a-SiO2 (1.4 free OH nm⁻²), etch step (*O)3Si(OH) + HF(g) → (*O)2SiF(OH) + *OH (HF breaking the Si-O back bond), reacting Si initially has O nearest neighbors at 1.62, 1.64, 1.64 and 1.66 Å and loses its bond to the one at 1.64 Å, 1.45 nm² cell / r2SCAN+rVV10 (remark: this method missed its lab check on barriers; a lower adsorbed state, with the proton already passed, may exist; one patch of a glass that a learned potential made; one site of one small amorphous model; the surface is metastable, as it has a lower form) / reaction barrier measured from the adsorbed initial state: 1.06 eV
the aqueous cleavage of the Si-Si bond of Si(SiH3)F2-SiH3 (a cluster model of silicon) by water (helped by H3PO4), 3 further explicit waters, etchant at 1 mol/L, associative path / ωB97M-V/SMD//B3LYP-D4 (remark: this method missed its lab check) / Gibbs energy change ΔG for forming the prereaction complex from the separated reactants at 25 °C: 16.3 kJ mol⁻¹ / Gibbs free energy of the first transition state (Si-O bond formation and H transfer) relative to the separated reactants at 25 °C: 58.3 kJ mol⁻¹ / free energy of the adduct intermediate relative to the isolated reactants at 25 °C: 38.4 kJ mol⁻¹ / Gibbs energy at 25 °C of the second activated complex (Si–Si bond scission and 2 hydrogen transfers) taking the separated reactants as zero: 85.2 kJ mol⁻¹ / ΔG of the product complex vs. separated reactants (25 °C): -99.9 kJ mol⁻¹
clean TiN(100) surface, H2 adsorbed on a full inhibitor layer of bis(dimethylamino)dimethylsilane (bound by SiMe2(NMe2)2 → SiC4H12N* + C2H6N*; 1.1 per nm²), surface cell area 1.78 nm² / r2SCAN+rVV10 (remark: this method missed its lab check on layers' densities and losses) / adsorption energy of the intact molecule, negative when bound: -0.07 eV
neutral In–N bond hydrolysis in In(OH)2(H2O)–NHIn(OH)2(H2O) (InN cluster model) in water, hydrolysis in pure H₂O, 3 explicit waters in addition to the reactants / PBE0-D3(BJ)/SMD//B3LYP-D4 (remark: this method missed its lab check; the change with temperature is unreliable; the metal has fewer neighbors than in many solids, so may react far more easily than its film; the metal may hold too few waters; ωB97M-V's barriers on metals are below measured ones; forms with a further bridge, which can be much lower, were left out) / decadic logarithm of the Eyring–Polanyi rate per bond in s⁻¹ at 80 °C in neat water: 4.4 / decadic logarithm of the Eyring–Polanyi rate per bond in s⁻¹ at 160 °C in neat water: 6.0
N2H4* + F* -> NH2NH* + HF* on Rh (111) / harmonic transition-state theory on r2SCAN+rVV10//rev-vdW-DF2 (remark: the same calculation in rev-vdW-DF2 missed its lab check on barriers; a lower minimum lies just before the saddle; the slab's lower magnetic state isn't used) / 200 °C forward rate constant per site at unit coverages, log10(k/s⁻¹): 11.3 / 300 °C forward rate constant per site at unit coverages, log10(k/s⁻¹): 11.6 / 400 °C forward rate constant per site at unit coverages, log10(k/s⁻¹): 11.7
hexagonal ruthenium metal (No. 194), sodium on a lattice site / RPBE on r2SCAN geometries (remark: not checked against measurements) / Na defect formation energy (reference: elemental bulk Na): 3.20 eV
wurtzite ZnO (P63mc), As on O's site, charge 0, spin 1/2, about Cs symmetry, nucleus: O with 4 Zn at 1.97 to 1.99 Å, 3.33 Å from the atom with the most spin, mean of 2 alike / r2SCAN on HSE06 geometries / ¹⁷O nuclear quadrupole coupling e²Qq/h: -0.72 MHz / spin density integrated over the atom's Voronoi cell: 0.036 electrons
SiPh(OMe)3 adsorbed on hydroxylated α-Al2O3(0001), with 15.3 bridging OH per nm², molecular adsorption, coverage 0.73 nm⁻² / ωB97M-V//r2SCAN+rVV10 (remark: not checked against measurements) / energy of adsorption, negative when adsorption is favorable: -1.23 eV